DFT results

aqueous cleavage of the Si-Si bond of SiF-Si at a corner of a ten-atom cage cut from silicon and capped with H, as on a (111) face (a cluster model of silicon) by acid hydrolysis with H3O⁺, 3 additional explicit water molecules, 1 M etchant, associative mechanism; ωB97M-V/C-PCM//B3LYP-D4 (remark: this method missed its lab check; a structure keeps a stray imaginary mode; probably too high, as the hydronium must stay beside the bond); Gibbs energy of the reactant complex relative to the separated reactants (25 °C) 44.2 kJ/mol
reaction cyclo[CH(Si)CHCHCHCH]* → (Cp)* + Si* on Co/Si-terminated CoSi2(110); RPBE//rev-vdW-DF2 (remark: not checked against measurements); reaction energy (each species adsorbed separately) 0.32 eV